First-principles data

crystal & symmetry & method & density [g/cm³] & mean distance to the nearest neighbour [Å] & lattice constant a [Å] & lattice constant c [Å] & mean distance from the Pb site to its 4 nearest neighbours [Å] \\
\hline
Pb4SSeTe2 & #156 & r²SCAN & 6.356 & 2.983 & 5.325 & 12.71 & 3.064 \\